Calculated properties

Crystal; Space group; Functional; Remark; ΔE_mix vs. R-3m Pd2AuSn4 and R-3m Ag2AuSn4 [meV atom⁻¹]
monoclinic AgPdAuSn4; P2/m; r2SCAN+SOC; doubtful: it includes the strain energy of another functional's geometry; 9.614